We ran r2SCAN meta-GGA on Zr2BiP in R3m (remark: metallic, and in good metals electrons carry most of the heat) and found that its B/G is 1.67, its speed of longitudinal sound waves is 5.03 km/s, its shear wave velocity is 2.90 km/s, its average elastic wave velocity vm is 3.22 km/s, its Debye characteristic temperature is 342 K and its κL,min is 0.77 W/(m K). When Ti5CuSb3 in P63/mcm is calculated with r2SCAN meta-GGA, the resistivity–mean free path product along the worst axis is 33.0 ×10⁻¹⁶ Ω m². We ran HSE06 hybrid DFT on Ba2B12H12 in Fm-3 and found that its computed bandgap energy is 0.00 eV. When C12H12CdN12 in P-1 is calculated with r²SCAN+rVV10, the mean Bader basin volume V_Bader of Cd is 14.6 Å^3, the mean Bader basin volume V_Bader of C is 8.1 Å^3, the mean Bader basin volume V_Bader of N is 16.5 Å^3 and the mean Bader basin volume V_Bader of H is 5.9 Å^3. When Bi3SbTe6 in R-3m is calculated with r²SCAN+rVV10, the me* (DOS) is 0.20 m0, the effective density of states in the conduction band at 300 K is 2.2e+18 cm⁻³, the ΔE to next CB is 0.21 eV, the effective mass of a hole (m*h) is 0.21 m0, the valence-band density-of-states effective mass is 0.21 m0 and the VB effective density of states at 300 K is 2.4e+18 cm⁻³. We ran r²SCAN+rVV10 on LiH6I in Immm and found that its volume per atom is 16.0 Å³ per atom. When VMo3 in Fm-3m is calculated with r2SCAN meta-GGA, the volume per atom is 15.0 Å³ per atom. When Pd3S8 in R-3 is calculated with r2SCAN meta-GGA, the second-order elastic constant C15 is 0.1 GPa.